First-principles data

Calculations on Te_Se in tetragonal Sc5Se4 (#87) (1 in 12) with r2SCAN+SOC (remark: doubtful: it includes the strain energy of another functional's geometry) yield a substitutional energy of 1.0 eV.
Calculations on tetragonal Ir5TiSc4(101) (#123) (12.2 Å film) with DFT (r2SCAN) yield a N(E) within ~0.2 eV of EF of 0.514 states/eV per atom.
With SevenNet-l3i5 (machine-learned potential), we obtain for a vanadium substitutional on zinc in trigonal ZnCdTe2 (#156) (1 in 9) a substitutional energy of 1.2 eV.
Calculations on Mo_Ru (site 1 of 2) in rhombohedral Ru3LaBa4O12 (#166) (1 in 6) with r2SCAN+rVV10 (remark: not the ground state) yield a N(E) within ~0.4 eV of EF of 0.314 states/eV per atom, a spin polarization around the Fermi energy of -69.22 %, a net spin magnetization integrated over the cell of 8.006 Bohr magnetons and a largest single-site spin moment (m_max) of 1.149 Bohr magnetons.
Calculations on Cl_F in tetragonal Y2SrF8 (#123) (1 in 24) with DFT (r2SCAN) yield a substitutional energy of 2.6 eV.
With MS1, we obtain for rhombohedral SnZr4S8 (#166) a N(E) within ~0.4 eV of EF of 0.383 states/eV per atom.
With HSEsol, we obtain for tetragonal Ga4Ba(100) (#139) (13.6 Å film) (remark: doubtful: it includes the strain energy of another functional's geometry) an E_surf of 0.9 J m-2.
Calculations on orthorhombic Ni2MgCa2(100) (#71) (10.3 Å film) with DFT (PBEsol) yield a WF of 3.1 eV.